* (201̄) Au₄In surface (C2/m), terminated by half a plane of In, with Au beneath: DFT-r2SCAN azimuthally averaged tensile surface stress 1.1 N/m
* (011) Co₂F₂O₃Se surface (Pnma), O-terminated, with Se beneath: r2SCAN+U azimuthally averaged tensile surface stress 0.9 N/m
* (101̄0) MnSb₂Sc₆ surface (P6̄2m), Sc-terminated, with Sb beneath: DFT-r2SCAN azimuthally averaged tensile surface stress 0.3 N/m
* (110) AsMn₃ surface (Cmcm), Mn-terminated, with As beneath: DFT-r2SCAN azimuthally averaged tensile surface stress 0.9 N/m
* Li7Ge2 (Cmmm), (100) surface, ending in 2 Li over Li3Ge: DFT-r2SCAN azimuthally averaged tensile surface stress 0.6 N/m
* (0001) CGa₂Mo₂ surface (P6₃/mmc), Ga-terminated, with Mo beneath: DFT-r2SCAN azimuthally averaged tensile surface stress 1.5 N/m
* (110) CsCl-type AgLa surface (Pm3̄m), AgLa-terminated, with AgLa beneath: DFT-r2SCAN azimuthally averaged tensile surface stress 1.5 N/m
* (131) Cd₅HgO₆ surface (C2/m), Cd5HgO6-terminated, with Cd5HgO6 beneath: DFT-r2SCAN azimuthally averaged tensile surface stress 2.4 N/m
* Cr3GaC (Pm-3m), (111) surface, ending in half a plane of C over Cr3Ga: DFT-r2SCAN azimuthally averaged tensile surface stress 0.2 N/m
* (110) rock salt NPa surface, NPa-terminated, with NPa beneath: DFT-r2SCAN azimuthally averaged tensile surface stress 2.9 N/m
* (0001) Co₃Y surface (R3̄m), terminated by half a plane of Co, with Y beneath: DFT-r2SCAN azimuthally averaged tensile surface stress 3.4 N/m
* (111) NaCl-type AsTh surface, terminated by half a plane of Th, with As beneath: r2SCAN+rVV10 azimuthally averaged tensile surface stress 0.3 N/m